{"formula": "SnSi8C", "sg": "R3m", "case": "-0.8% uniaxial strain along [11-20]", "xc": "HSEsol", "calculated bandgap [eV]": 0.00}